Calculations on Ta$_{2}$LiRbO$_{6}$ (Amm2, No. 38) (under biaxial strain of -3% in the (001) plane, other dimensions fixed) with GGA-PBE yield an energy difference ΔE with respect to the unstrained lattice of 33.02 meV atom⁻¹ and a half-trace of the in-plane stress tensor (compression negative) of -14.03 GPa.

Calculations on Ga$_{2}$HgTe$_{4}$ (I-4, No. 82) with HSE06@PBE yield a calculated smallest valence-to-conduction band gap at the same k-point of 1.270 eV.

With PBE+D3(BJ)-ATM, we obtain for Pt2SnTe6 (P-3m1) a cell volume per atom of 26.2 A^3/atom.

Calculations on CoMnBaAs$_{2}$ (I-4m2, No. 119) with GGA-PBE (remark: doubtful) yield a total magnetic moment per atom of 0.37 μB/atom.

With r²SCAN, we obtain for In3Al2P5 (Imm2) a hole effective mass (harmonic mean over directions) of 0.273 mₑ.

With GGA-PBE, we obtain for BiCs$_{3}$ (Fm-3m, No. 225) an isotropic shear modulus μ (Hill approximation) of 3.90 GPa, a Young's modulus (Voigt–Reuss–Hill average) of 10.12 GPa, a c$_{11}$ of 10.12 GPa, a c$_{12}$ of 7.46 GPa and a c$_{44}$ of 7.71 GPa.

With r²SCAN, we obtain for AuCu3-type In$_{3}$Sc (Pm-3m, No. 221) (ε_[111] = -3.6%, uniaxial) (remark: doubtful) an average electron speed at the Fermi level of 6.027 10⁵ m/s and an energy difference ΔE with respect to the unstrained lattice of 8.465 meV atom⁻¹.

Calculations on TiSnPb$_{2}$O$_{6}$ (Pmm2, No. 25) (+0.8% biaxial strain parallel to (001)) with GGA-PBE yield a calculated smallest valence-to-conduction band gap at the same k-point of 1.841 eV.

With PET-OMAD-S+D3(BJ) (machine-learned potential), we obtain for Hf$_{3}$SSe$_{5}$ (P3m1, No. 156) a cell volume per atom of 22.1 A^3/atom.

Calculations on SnGe2Si5 (P3m1) (at 2 GPa) with r²SCAN yield a ΔV/V$_{0}$ of -2.362 %.

With DFT-LDA, we obtain for Al$_{3}$BN$_{4}$ (P3m1, No. 156) (under 2 GPa pressure) a calculated smallest valence-to-conduction band gap at the same k-point of 4.809 eV.

Calculations on Zn2SSe (Cm) (+5.4% shear strain between [001] and [010]) with GGA-PBEsol yield a hole effective mass (harmonic mean over directions) of 0.342 mₑ, an energy difference ΔE with respect to the unstrained lattice of 5.621 meV atom⁻¹ and a shear stress σ$_{s}$ of 1.602 GPa.